Simulation summary

CuSnBiTe3 (010) surface (P21/m), 8.5 Å film by vdW-DF2 → valence band maximum below the vacuum level 4.76 eV
AlBN2 (11-20) surface (R3m), 4.3 Å film by HSE06 hybrid DFT → valence band maximum below the vacuum level 5.55 eV
LiFeO3 (100) surface (Pnna), 9.5 Å film by r2SCAN+rVV10 (remark: not the ground state) → valence band maximum below the vacuum level 7.07 eV
CaMgGe (100) surface (Pnma), 11.1 Å film by r2SCAN meta-GGA → valence band maximum below the vacuum level 2.06 eV
CdI2, two-dimensional crystal by SCAN+rVV10 → valence band maximum below the vacuum level 6.68 eV
Cs2Y2S3Te (P3m1), (11-20) surface, 8.3 Å film by r2SCAN meta-GGA → valence band maximum below the vacuum level 4.07 eV
SiGe (Fmmm), (001) surface, 14.6 Å film, hydrogen-capped by r2SCAN meta-GGA → valence band maximum below the vacuum level 4.39 eV
AcFBrI, two-dimensional crystal by vdW-DF2 (remark: doubtful) → valence band maximum below the vacuum level 6.93 eV